Calculated properties

tetragonal ordered In₀.₅Al₀.₅P (#115), calcium replacing aluminum
functional: DD-RSH-CAM
remark: this method missed its lab check
transition level above valence band (0/-1): 0.25 eV
transition level below conduction band (0/-1): 2.13 eV

adsorbate-free Al (111) facet, C atom (bonded to H and 2 C, and to Al of the surface) of intact adsorbed CoCp(CO)2, adsorbed at an areal density of 0.91/nm²
functional: RPBE ΔSCF on r2SCAN+rVV10 geometries
remark: not checked against measurements; partly dissociated, with a bond stretched by over 18%
core-level C 1s binding-energy shift (relative to C bonded to H, 2 C and Co in gaseous CoCp(CO)2, after adding the adsorbate-free surface's work function): -3.14 eV

amorphous form of InGaZnO₄, O atom (bonded to 1 In, 1 Ga and 2 Zn; 2.65 Å from the defect) at an O vacancy with one H 4.2 Å away (charge -1; as H on metal; the missing O was bonded to 2 In, 1 Ga and 1 Zn; the metals nearest to the vacant site are In at 1.6 Å, In at 2.0 Å, Zn at 2.2 Å, Ga at 3.3 Å and Ga at 3.4 Å)
functional: HSE06 on r2SCAN geometries
remark: such values missed their lab check; a learned potential made the glass; metals trap two of the electrons, and in HSE06 such forms are almost never as stable as charge +1; the sign means little, as η is near 1
quadrupole coupling C_Q of ¹⁷O: 3.92 MHz

surface reaction Ir(cyclo[C(CH₂CH₂)CHCHCHCH])(chd)(ads) → Ir(chd)(ads) + cyclo[C(CH₂CH₂)CHCHCHCH](ads) on Ir(100), chd: 1,3-cyclohexadiene
functional: rev-vdW-DF2
remark: this method puts whole depositions too far uphill; an adsorbate's ring lies on the surface, and has nearly left its metal
reaction energy (each species adsorbed separately): -0.46 eV

single V atom adsorbed on clean AlN(101̄0)
functional: transition-state theory on HSE06//r2SCAN+rVV10 with r2SCAN+rVV10's prefactor
remark: the same calculation in r2SCAN+rVV10 missed its lab check on barriers; assumes that the spin changes freely along the path
rate per path of hopping in the second easiest direction (25 °C): 1.3e-16 s⁻¹
rate per path of hopping in the second easiest direction (100 °C): 9.4e-11 s⁻¹
rate per path of hopping in the second easiest direction (250 °C): 0.00044 s⁻¹
rate per path of hopping in the second easiest direction (400 °C): 2.2 s⁻¹

a single Ru adatom at a B step (with a triangular microfacet) of Hf(0001)
functional: GGA-PBEsol
remark: the same calculation in r2SCAN+rVV10 missed its lab check on metal adatoms; the adatom is metastable, as it's lower once it enters or rearranges the surface
adsorption energy at the step's foot, from the free atom (negative if bound): -8.417 eV

Q³ α-cristobalite SiO₂(101) surface (4.9 SiOH nm⁻²), band of the bend of OH bonded to Si (2 modes per cell) at the reacting site after the step O-H* + Si(nPr)Cl3 → O-Si(nPr)Cl2* + HCl, 1.6 nm² surface cell
functional: r2SCAN+rVV10
remark: the product may have lower forms; less sure, as it couples to atoms that were held
share of the named motion in the band: 68 %

cyclo[C(CCH₃)CHCHCHCH]* → cyclo[C(CCH₂)CHCHCHCH]* + H* on Co/Si-terminated CoSi₂(110)
functional: harmonic transition-state theory on rev-vdW-DF2
remark: this method missed its lab check on barriers; the surface itself rearranges
log10 of the forward rate constant in s⁻¹ (200 °C): 4.1
log10 of the forward rate constant in s⁻¹ (300 °C): 5.5
log10 of the forward rate constant in s⁻¹ (400 °C): 6.6

adsorbate-free Cu (111) facet, C atom (bonded to 3 H and C; one of 2 alike) of intact adsorbed Et2S, adsorbed at an areal density of 1.14/nm²
functional: PBEsol ΔSCF on r2SCAN+rVV10 geometries
remark: its lab check passed, but had no case like this; the hole is probably overscreened in this small cell
core-level C 1s binding energy (from the Fermi level, calibrated to one measured line): 285.35 eV

amorphous form of Ga₂O₃, O atom (bonded to 3 Ga; 2.74 Å from the defect) at an O vacancy (charge +2; the missing O was bonded to 3 Ga; nearest metals Ga at 2.1 Å, Ga at 2.2 Å, Ga at 3.0 Å, Ga at 3.1 Å and Ga at 3.3 Å)
functional: r²SCAN
remark: such values missed their lab check; a learned potential made the glass
quadrupole coupling C_Q of ¹⁷O: 4.26 MHz
field-gradient asymmetry η: 0.73

CH₂CHCHC(a) → CHCHCHC(a) + H(a) on the Al-terminated (101̄1) face of Ni₂Al₃
functional: RPBE//rev-vdW-DF2
activation barrier from the adsorbed reactant: 0.99 eV

Cl–Si(100)(2×1) with one Si–Cl bond per dimer atom, Ta atom (in F5Ta; bonded to 5 F, and to Cl of the surface) of reacted TaF5 (turned into ClF5Ta (with Cl from the slab, on Si)), adsorbed at an areal density of 0.85/nm²
functional: PBEsol ΔSCF on r2SCAN+rVV10 geometries
remark: not checked against measurements; other products may be lower; less sure, as electrons probably drifted into a level that the hole pulls down; less sure for a transition metal in a compound
core-level Ta 4f7/2 binding-energy shift (relative to Ta bonded to 5 F in gaseous TaF5): -2.54 eV

clean InP(110) slab, etch step CHF3(g) → CHF2 (on 1 P) + F (on 1 In) (CHF3 breaking its C-F bond), 1.47 nm² supercell
functional: rev-vdW-DF2//r2SCAN+rVV10
remark: not checked against measurements
activation barrier (from the adsorbed state): 1.21 eV
transition-state energy (relative to the separated reactants): 0.96 eV
reverse barrier: 1.71 eV
overall barrier (largest rise from any state to a later one): 1.21 eV

N₂H₄(ads) → NH₂NH(ads) + H(ads) on Ru(0001) at a CH₃ precoverage of 5.9 nm⁻², supercell area of 1.02 nm²
functional: harmonic transition-state theory on RPBE//rev-vdW-DF2
remark: any barrier to entering the layer is left out
log10 of the reaction probability per collision from the gas (300 °C, if the layer doesn't block it): -7.7

O interstitial in 10:1:1 (In:Ga:Zn) amorphous In-Ga-Zn oxide, site hosting a peroxo group at defect charge 0, each O bound to two In (2.17, 2.21 Å for one and 2.16, 2.24 Å for the other), Fermi level at the bottom of the conduction band, with respect to 1/2 O₂
functional: HISS
remark: a learned potential made the glass; not checked against measurements, and a related check on crystals missed; one site in one model
formation energy (charge -2): -0.97 eV

cubic TiC (#225), vacancy-mediated hafnium diffusion, occupying the Ti lattice site, associated with a missing Ti atom
functional: PBEsol on r2SCAN geometries
remark: not checked against measurements
solute-vacancy binding energy (positive if they attract): 0.11 eV